Compound & Symmetry & Functional & Refractive index in r2SCAN & Birefringence in r2SCAN \\
\hline
Ag₃As₆Ge₂Sn₃ & I-43m & r2SCAN, on the structure from HSEsol, of the electrons alone, at long wavelengths & 4.001 & 0.000 \\